First-principles data

Compound & Space group & System & Method & Remark & Highest zone-center phonon [cm⁻¹] \\
\hline
Mg2Hg2Se3Te & #156 & ε_biax = -1% in the (0001) plane & SevenNet-l3i5+D3(BJ) (machine-learned potential) & without LO-TO splitting & 298 \\
trirubidium phosphide (Rb3P) & #194 & - & MACE-MPA-0 (machine-learned potential) & without LO-TO splitting & 139 \\
MgZr3 & #139 & - & r²SCAN & without LO-TO splitting & 268 \\
marcasite-type ruthenium diantimonide & - & - & GGA-PBEsol & without LO-TO splitting & 248 \\